[r²SCAN+U] F₄FePd [P-3, #147]: atomic volume = 12 Å³ per atom
[DFT-PBEsol] N₂Ta₂Zr [P6₃/mmc, #194]: atomic volume = 13 Å³ per atom
[DFT (r2SCAN)] Au₂MnSn₃ [P-4m2, #115]: atomic volume = 23 Å³ per atom
[r²SCAN+rVV10] MnTe₂Ti [P2₁/c, #14]: atomic volume = 26 Å³ per atom